{"formula": "(001) Pb8 Te1 surface", "sg": "I4/mmm, tetragonal", "case": "5.0 Å thick film", "xc": "DFT (r2SCAN)", "mean nearest-neighbour distance [Å]": 3.230, "distance between the top and bottom atomic planes of the slab [Å]": 2.305, "shortest nearest-neighbor distance [Å]": 3.187}
{"formula": "Ni3 Pt4 W2", "case": "(100) film, around 8 Å in thickness, indices relative to the ordered structure's axes, outermost Ni exchanged for Pd", "xc": "DFT-PBEsol", "mean nearest-neighbour distance [Å]": 2.529, "vertical height h between the lowest and highest atoms [Å]": 7.119, "separation between a replacement atom and the closest atom in the rest of the thin film [Å]": 2.648}
{"formula": "RuNiCu2", "sg": "R3m", "case": "(11-20) surface, 5.1 Å film", "xc": "DFT-PBEsol", "mean nearest-neighbour distance [Å]": 2.416, "distance between the top and bottom atomic planes of the slab [Å]": 3.634, "shortest nearest-neighbor distance [Å]": 2.399}
{"formula": "Se6 Sn2 V1", "sg": "R-3, rhombohedral", "case": "sheet, 1L", "xc": "r2SCAN+D3(BJ)", "remark": "not the ground state; doubtful", "mean nearest-neighbour distance [Å]": 2.555, "vertical height h between the lowest and highest atoms [Å]": 3.021, "lattice parameter a [Å]": 6.505}
{"formula": "(010) Pb3 Se4 Sn1 surface", "sg": "C2/m, monoclinic", "case": "6.4 Å thick film", "xc": "DFT (r2SCAN)", "mean nearest-neighbour distance [Å]": 2.840, "distance between the top and bottom atomic planes of the slab [Å]": 4.221, "shortest nearest-neighbor distance [Å]": 2.689}
{"formula": "(100) Hf5 In2 surface", "sg": "C2/m, monoclinic", "case": "12.6 Å thick film", "xc": "DFT-PBEsol", "mean nearest-neighbour distance [Å]": 2.989, "distance between the top and bottom atomic planes of the slab [Å]": 11.28, "shortest nearest-neighbor distance [Å]": 2.915}
{"formula": "SrSbS2I", "sg": "P21/m", "case": "(110) surface, 4.2 Å film", "xc": "hybrid DFT (HSE06)", "mean nearest-neighbour distance [Å]": 2.695, "distance between the top and bottom atomic planes of the slab [Å]": 2.821, "shortest nearest-neighbor distance [Å]": 2.378}
{"formula": "(11-20) As2 Cd2 Ra1 surface", "sg": "P-3m1, trigonal", "case": "9.1 Å thick film", "xc": "hybrid DFT (HSE06)", "mean nearest-neighbour distance [Å]": 2.827, "distance between the top and bottom atomic planes of the slab [Å]": 6.986, "shortest nearest-neighbor distance [Å]": 2.671}
{"formula": "(110) Mn3 Ni5 Pt2 surface", "sg": "Pmmm, orthorhombic", "case": "4.2 Å thick film", "xc": "DFT (r2SCAN)", "mean nearest-neighbour distance [Å]": 2.474, "distance between the top and bottom atomic planes of the slab [Å]": 2.336, "shortest nearest-neighbor distance [Å]": 2.425}
{"formula": "HfNi8", "sg": "I4/mmm", "case": "(100) surface, 7.6 Å film", "xc": "DFT-PBEsol", "mean nearest-neighbour distance [Å]": 2.399, "distance between the top and bottom atomic planes of the slab [Å]": 6.215, "shortest nearest-neighbor distance [Å]": 2.347}
{"formula": "MgGaNO", "sg": "Pca21", "case": "(100) surface, 5.6 Å film", "xc": "hybrid DFT (HSE06)", "mean nearest-neighbour distance [Å]": 1.850, "distance between the top and bottom atomic planes of the slab [Å]": 3.849, "shortest nearest-neighbor distance [Å]": 1.793}
{"formula": "(001) Fe2 Pt5 Rh2 surface", "sg": "Fmmm, orthorhombic", "case": "11.5 Å thick film", "xc": "DFT (r2SCAN)", "mean nearest-neighbour distance [Å]": 2.648, "distance between the top and bottom atomic planes of the slab [Å]": 9.700, "shortest nearest-neighbor distance [Å]": 2.620}
{"formula": "(100) Cd4 S5 Zn1 surface", "sg": "Imm2, orthorhombic", "case": "8.1 Å thick film", "xc": "hybrid DFT (HSE06)", "mean nearest-neighbour distance [Å]": 2.418, "distance between the top and bottom atomic planes of the slab [Å]": 6.616, "shortest nearest-neighbor distance [Å]": 2.272}
{"formula": "(100) Ba2 F1 In1 O3 surface", "sg": "P4/nmm, tetragonal", "case": "4.2 Å thick film", "xc": "DFT (r2SCAN)", "mean nearest-neighbour distance [Å]": 2.312, "distance between the top and bottom atomic planes of the slab [Å]": 2.320, "shortest nearest-neighbor distance [Å]": 2.084}
{"formula": "Ag2 Cu2 O6 Te1", "case": "(010) film, around 9 Å in thickness, indices relative to the ordered structure's axes, outermost Cu exchanged for Zn", "xc": "DFT-PBEsol", "mean nearest-neighbour distance [Å]": 1.987, "vertical height h between the lowest and highest atoms [Å]": 7.074, "separation between a replacement atom and the closest atom in the rest of the thin film [Å]": 1.942}
{"formula": "Ta3Cr", "case": "(110) film, about 9 Å thick, with Mo for the outermost Cr", "xc": "DFT-PBEsol", "mean nearest-neighbour distance [Å]": 2.684, "vertical height h between the lowest and highest atoms [Å]": 6.655, "separation between a replacement atom and the closest atom in the rest of the thin film [Å]": 2.673}
{"formula": "(001) Ta2 Ti1 W4 surface", "sg": "C2/m, monoclinic", "case": "7.1 Å thick film", "xc": "DFT (r2SCAN)", "mean nearest-neighbour distance [Å]": 2.599, "distance between the top and bottom atomic planes of the slab [Å]": 5.725, "shortest nearest-neighbor distance [Å]": 2.542}
{"formula": "La6PAs5", "sg": "C2/m", "case": "(010) surface, 12.9 Å film", "xc": "DFT (r2SCAN)", "mean nearest-neighbour distance [Å]": 2.972, "distance between the top and bottom atomic planes of the slab [Å]": 10.77, "shortest nearest-neighbor distance [Å]": 2.886}
{"formula": "(110) C1 N1 Nb1 Ti1 surface", "sg": "I41md, tetragonal", "case": "6.1 Å thick film", "xc": "DFT (r2SCAN)", "mean nearest-neighbour distance [Å]": 2.035, "distance between the top and bottom atomic planes of the slab [Å]": 4.660, "shortest nearest-neighbor distance [Å]": 1.988}
{"formula": "Th2Ge", "case": "(101) film, about 12 Å thick, with Zn for the outermost Ge", "xc": "DFT-PBEsol", "mean nearest-neighbour distance [Å]": 3.031, "vertical height h between the lowest and highest atoms [Å]": 9.657, "separation between a replacement atom and the closest atom in the rest of the thin film [Å]": 3.003}
{"formula": "Au1 Ba1 Bi2 Pt1", "case": "(100) film, around 10 Å in thickness, indices relative to the ordered structure's axes, outermost Bi exchanged for P", "xc": "DFT-PBEsol", "mean nearest-neighbour distance [Å]": 2.714, "vertical height h between the lowest and highest atoms [Å]": 8.182, "separation between a replacement atom and the closest atom in the rest of the thin film [Å]": 2.285}
{"formula": "(10-10) Al1 Pd6 Sn2 surface", "sg": "P-62m, hexagonal", "case": "18.2 Å thick film", "xc": "DFT (r2SCAN)", "mean nearest-neighbour distance [Å]": 2.571, "distance between the top and bottom atomic planes of the slab [Å]": 16.41, "shortest nearest-neighbor distance [Å]": 2.462}
{"formula": "(110) Nb3 Ti3 Zr1 surface", "sg": "P21/m, monoclinic", "case": "7.7 Å thick film", "xc": "DFT (r2SCAN)", "mean nearest-neighbour distance [Å]": 2.664, "distance between the top and bottom atomic planes of the slab [Å]": 6.860, "shortest nearest-neighbor distance [Å]": 2.461}
{"formula": "(100) Co4 Ni2 Ru1 surface", "sg": "I4mm, tetragonal", "case": "6.3 Å thick film", "xc": "DFT-PBEsol", "mean nearest-neighbour distance [Å]": 2.365, "distance between the top and bottom atomic planes of the slab [Å]": 5.902, "shortest nearest-neighbor distance [Å]": 2.284}